Simulation summary

formula	symmetry	theory	N(E) within ~0.2 eV of E$_F$ [states/eV per atom]	Drude plasma energy ħω_p averaged over directions [eV]	ω$_p$ (basal plane) [eV]	free-carrier plasma energy in the c direction [eV]	ρ$_{0λ}$ averaged over transport directions [10⁻¹⁶ Ω m²]	ρλ figure of merit for basal-plane transport [10⁻¹⁶ Ω m²]
ScHf3Nb2	P-62m	r2SCAN	1.137	2.695	2.657	2.768	16.13	17.27